Calculated properties

[PBE] monoclinic Tl3Ag5Te4 (Pm): ρ = 7.88 g/cm3, energy relative to competing phases = 36 meV/atom, cohesive energy per atom = 2.50 eV/atom
[r2SCAN+U] trigonal K3V3O8 (P-3m1): magnetic moment per atom = 0.0 μ_B/atom
[HSE06] NaAg2PS4 (I-42m): calculated energy gap = 2.8 eV
[r2SCAN+rVV10] monoclinic Mn2F7 (P2_1/m): ρ = 3.46 g/cm3, energy relative to competing phases = 45 meV/atom, cohesive energy per atom = 4.14 eV/atom